Computed values

Within HSE06, a (001) slab of Ba4PbAt4 (about 11 Å thick (on the ordered crystal's own axes), with I for the outermost At) is found to have a calculated smallest direct gap of 0.841 eV.
The (11-20) surface of SrMg5P4 (P-3m1) (8.4 Å film) was studied in HSE06, where its calculated smallest direct gap equals 2.002 eV.
CsFeI2Br (C2/m) was studied in SevenNet-l3i5 (machine-learned potential) (remark: doubtful: it relaxed to a cell whose proportions differ from the given one's by over 8%), where its atomic volume equals 46.7 Å3/atom.
A calcium atom occupying a titanium lattice site in hexagonal titanium diboride (1 in 8) was studied in MS0 (remark: doubtful: it includes the strain energy of another functional's geometry), where its energy of substitution equals 4.27 eV.
A neutral rubidium interstitial in Rb3PtH5 (P4/mbm) (36-atom cell, from the pure elements) was studied in r2SCAN+D3(BJ)-ATM (remark: doubtful: it includes the strain energy of another functional's geometry), where its E_form equals 1.55 eV.
A neutral platinum-on-rhodium antisite in Y5Rh2Pt (Fmmm) (32-atom cell) was studied in rev-vdW-DF2, where its DOS within ~0.4 eV of E_F equals 0.856 states/eV per atom.
Within r2SCAN, Ag substituting for Hg in CdHg2S3 (Cmc21) (1 in 12) is found to have a lattice constant a of 12.50 Å, a b-axis length of 7.216 Å, a lattice parameter c of 6.819 Å, an average distance from the dopant site to its 4 nearest neighbors of 2.518 Å and a volume change per atom of -0.797 %.
Within LDA, NaAgZnSnS4 (I-4) is found to have a S-wave velocity of the polycrystalline material of 1.926 km s⁻¹ and a Debye temperature from elastic wave velocities of 228.2 K.